Simulation summary

Within rev-vdW-DF2 on r²SCAN+rVV10 geometries, lone Mo adatom on a suspended h-BN sheet, one layer thick, with a tetravacancy of one N and its three neighbours, its 6 edge atoms replaced by O (remark: the same calculation in r2SCAN+rVV10 missed its lab check) is found to have a binding energy at the most stable site, relative to the free atom (positive = bound) of 0.35 eV and an energy relative to an adatom on the pristine sheet at its deepest site of -0.10 eV. Within rev-vdW-DF2, lone ruthenium atom on a free-standing one-layer 1H-TaS2 membrane with one missing S atom in the top face (remark: the same calculation in r2SCAN+rVV10 missed its lab check) is found to have a binding energy at the most stable site, relative to the free atom (positive = bound) of 5.77 eV, an energy of the transition state for crossing the sheet, with the free atom as zero of -3.61 eV, an energy of the Ru atom at its global minimum site, bulk Ru as reference of 1.39 eV, an energy relative to bulk Ru at the transition state for passing through of 3.55 eV, an energy relative to an adatom on the pristine sheet at its deepest site of -0.47 eV and a transition-state energy of through-layer migration, adatom on the pristine layer as reference of 1.69 eV. Within r²SCAN+rVV10, free-standing h-BN monolayer with one hexagonal ring removed and its 6 rim atoms each terminated with one H, plus one Re adatom (remark: this method missed its lab check; a second code binds it more weakly; a lower state that displaces an atom of the sheet isn't counted) is found to have a binding energy at the most stable site, relative to the free atom (positive = bound) of 0.45 eV. Within RPBE on r²SCAN+rVV10 geometries, one Co atom on free-standing pristine monolayer h-BN, at 4% biaxial tension (remark: the same calculation in r2SCAN+rVV10 missed its lab check) is found to have a binding energy at the most stable site, relative to the free atom (positive = bound) of 0.17 eV and an energy of the transition state for crossing the sheet, with the free atom as zero of 3.70 eV.